Calculated properties

clean (100)-oriented TiN surface, intact adsorbed ZrCp(NMe2)3, adsorbed at an areal density of 0.86/nm²; r²SCAN on r²SCAN+rVV10 geometries; work function with the adsorbate: 2.47 eV
C (Fd-3m), As on C's site next to a vacancy of C, charge +1, spin 1, about D3d symmetry, nucleus: C with 4 C at 1.54 to 1.56 Å, 1.54 Å from the atom with the most spin, mean of 6 alike; PBEsol on HSE06 geometries; isotropic ¹³C hyperfine coupling a: -2.40 MHz; axial ¹³C hyperfine coupling b (A∥ = a + 2b): 0.52 MHz; net spin on the atom (in its Voronoi cell): 0.005 electrons